Simulation summary

Crystal; Case; Method; Remark; Result
a-GaZnO (Ga:Zn = 1:5); "Zn atom (bonded to 4 O; 3.91 Å from the defect) at interstitial H (charge -1; as H on metal; nearest metals Zn at 1.6 Å, Zn at 1.8 Å, Zn at 2.6 Å, Ga at 2.9 Å and Zn at 3.2 Å)"; HSE06 on r2SCAN geometries; "such values missed their lab check; a learned potential made the glass; usually not the lowest form at this charge"; C_Q (e²qQ/h) of ⁶⁷Zn 16.6 MHz
amorphous phase of In-Ga-Zn-O with 2:1:1 cation stoichiometry; "Zn atom (bonded to 5 O; 3.18 Å from the defect) at interstitial H (charge -1; as a hydroxyl; nearest metals In at 2.6 Å, In at 2.7 Å, Zn at 2.8 Å, Ga at 2.8 Å and Zn at 3.2 Å)"; HSE06 on r2SCAN geometries; "such values missed their lab check; a learned potential made the glass; it may ionize in a larger cell; metals trap two of the electrons, and in HSE06 such forms are almost never as stable as charge +1"; C_Q (e²qQ/h) of ⁶⁷Zn -20.3 MHz
amorphous phase of In-Ga-Zn-O with 4:2:3 cation stoichiometry; Zn atom (bonded to 5 O at 1.97 to 2.50 Å), no defects, quench #6; LAK on r2SCAN geometries; "such values missed their lab check; a learned potential made the glass"; C_Q (e²qQ/h) of ⁶⁷Zn 32.0 MHz
InGaZnO₄ (amorphous, quench rate = 3 K/ps); "Zn atom (bonded to 4 O; 3.15 Å from the defect) at interstitial H (charge -1; as a hydroxyl; nearest metals Ga at 2.4 Å, Zn at 2.5 Å, Zn at 2.6 Å, In at 2.7 Å and In at 2.8 Å)"; r²SCAN; "such values missed their lab check; a learned potential made the glass; metals trap two of the electrons, and in HSE06 such forms are almost never as stable as charge +1; includes a lasting rearrangement of the glass"; "C_Q (e²qQ/h) of ⁶⁷Zn -21.2 MHz; ηQ 0.25"
a-GaZnO (Ga:Zn = 1:1); "Zn atom (with a share of the trapped electrons; neighbours O at 1.94, 2.08 and 2.14 Å; nearest metal Zn at 2.49 Å; 3.65 Å from the defect) at interstitial H (charge -1; as a hydroxyl; nearest metals Zn at 2.5 Å, Ga at 2.6 Å, Zn at 2.6 Å, Zn at 2.6 Å and Zn at 2.6 Å)"; r²SCAN; "such values missed their lab check; a learned potential made the glass; it may ionize in a larger cell; metals trap two of the electrons, and in HSE06 such forms are almost never as stable as charge +1; includes a lasting rearrangement of the glass"; "C_Q (e²qQ/h) of ⁶⁷Zn -19.7 MHz; ηQ 0.66"
amorphous In-Ga-Zn oxide (In:Ga:Zn = 1:1:2); "Zn atom (bonded to 4 O; 3.34 Å from the defect) at an O vacancy (charge +2; the missing O was bonded to 1 In and 3 Zn; nearest metals Zn at 2.0 Å, Zn at 2.0 Å, Zn at 2.3 Å, In at 2.4 Å and In at 3.3 Å)"; LAK on r2SCAN geometries; "such values missed their lab check; a learned potential made the glass; includes a lasting rearrangement of the glass"; C_Q (e²qQ/h) of ⁶⁷Zn 21.7 MHz
amorphous phase of In-Ga-Zn-O with 1:3:6 cation stoichiometry; "Zn atom (bonded to 4 O; 3.43 Å from the defect) at an O vacancy holding one H (charge +1; as H on metal; the missing O was bonded to 1 Ga and 3 Zn; nearest metals Zn at 1.8 Å, Zn at 1.9 Å, Zn at 2.3 Å, Ga at 2.8 Å and Zn at 3.3 Å)"; r²SCAN; "such values missed their lab check; a learned potential made the glass"; "C_Q (e²qQ/h) of ⁶⁷Zn 48.0 MHz; ηQ 0.47"
a-InZnO (In:Zn = 1:3); Zn atom (bonded to 4 O at 1.93 to 2.08 Å), no defects, quench #3; LAK on r2SCAN geometries; "such values missed their lab check; a learned potential made the glass"; C_Q (e²qQ/h) of ⁶⁷Zn 18.0 MHz
amorphous phase of In-Ga-Zn-O with 5:1:6 cation stoichiometry; "Zn atom (bonded to 3 O; to 4 O without the defect; 3.39 Å from the defect) at an O vacancy holding one H (charge -1; as H on metal; the missing O was bonded to 1 In, 1 Ga and 2 Zn; nearest metals Zn at 1.9 Å, Ga at 1.9 Å, In at 2.2 Å, Zn at 2.3 Å and Zn at 3.4 Å)"; r²SCAN; "such values missed their lab check; a learned potential made the glass; it may ionize in a larger cell; metals trap two of the electrons, and in HSE06 such forms are almost never as stable as charge +1"; "C_Q (e²qQ/h) of ⁶⁷Zn 12.0 MHz; ηQ 0.72"
a-GaZnO (Ga:Zn = 2:1); Zn atom (bonded to 4 O at 1.90 to 1.99 Å), no defects, quench #1; HSE06 on r2SCAN geometries; "such values missed their lab check; a learned potential made the glass"; C_Q (e²qQ/h) of ⁶⁷Zn 19.0 MHz
a-InZnO (In:Zn = 1:2); "Zn atom (bonded to 4 O; 3.46 Å from the defect) at an O vacancy holding one H (charge +1; as H on metal; the missing O was bonded to 2 In and 2 Zn; nearest metals Zn at 1.9 Å, In at 2.1 Å, In at 2.3 Å, Zn at 2.9 Å and Zn at 3.5 Å)"; LAK on r2SCAN geometries; "such values missed their lab check; a learned potential made the glass"; C_Q (e²qQ/h) of ⁶⁷Zn 28.9 MHz
amorphous phase of In-Ga-Zn-O with 2:1:2 cation stoichiometry; Zn atom (bonded to 5 O at 2.05 to 2.20 Å), no defects, quench #2; r2SCAN with semicore states; "such values missed their lab check; a learned potential made the glass"; C_Q (e²qQ/h) of ⁶⁷Zn -19.1 MHz
amorphous phase of In-Ga-Zn-O with 2:2:1 cation stoichiometry; Zn atom (bonded to 4 O at 1.94 to 2.10 Å), no defects, quench #1; LAK on r2SCAN geometries; "such values missed their lab check; a learned potential made the glass; the sign means little, as η is near 1"; C_Q (e²qQ/h) of ⁶⁷Zn -12.0 MHz
a-InZnO (In:Zn = 1:1); "Zn atom (bonded to 4 O; 3.38 Å from the defect) at an O vacancy (charge +2; the missing O was bonded to 1 In and 3 Zn; nearest metals Zn at 2.0 Å, Zn at 2.2 Å, Zn at 2.5 Å, In at 2.6 Å and Zn at 3.4 Å)"; r²SCAN; "such values missed their lab check; a learned potential made the glass"; "C_Q (e²qQ/h) of ⁶⁷Zn -27.6 MHz; ηQ 0.56"
amorphous In-Ga-Zn oxide (In:Ga:Zn = 2:1:3); "Zn atom (bonded to 4 O; 2.11 Å from the defect) at an O vacancy (charge +2; the missing O was bonded to 2 In and 1 Zn; nearest metals Zn at 2.1 Å, In at 2.2 Å, In at 2.3 Å, In at 3.3 Å and Zn at 3.5 Å)"; r²SCAN; "such values missed their lab check; a learned potential made the glass"; "C_Q (e²qQ/h) of ⁶⁷Zn 42.5 MHz; ηQ 0.59"
amorphous phase of In-Ga-Zn-O with 1:3:2 cation stoichiometry; Zn atom (bonded to 4 O at 1.94 to 2.12 Å), no defects, quench #1; LAK on r2SCAN geometries; "such values missed their lab check; a learned potential made the glass"; C_Q (e²qQ/h) of ⁶⁷Zn 27.1 MHz